First-principles data

Task: estimate the DFT-PBEsol result for AgCoO2 in R-3m.
Answer: volume 10 Å³ per atom